[r2SCAN+rVV10 with HSE06 band edges] TmOI (001)/MgSc2S4 (100) junction (remark: 4f levels left out): valence band offset of TmOI with respect to MgSc2S4 = 1.22 eV, conduction band offset of TmOI with respect to MgSc2S4 = 2.63 eV
[r2SCAN+rVV10] cubic CdSe (100)/AlInAs2 (001) [zincblende (100)] junction, lattice match 4 (remark: not checked against measurements): valence band offset of CdSe with respect to AlInAs2 = -0.44 eV, conduction band offset of CdSe with respect to AlInAs2 = -0.66 eV
[r2SCAN+rVV10 with HSE06 band edges] LiO (10-10)/AlAs (110) junction: valence band offset of LiO with respect to AlAs = 0.39 eV, conduction band offset of LiO with respect to AlAs = 2.77 eV
[r2SCAN+rVV10 with HSE06 band edges] KAlF4 (001)/MgTe2 (100) junction: valence band offset of KAlF4 with respect to MgTe2 = -2.38 eV, conduction band offset of KAlF4 with respect to MgTe2 = 5.58 eV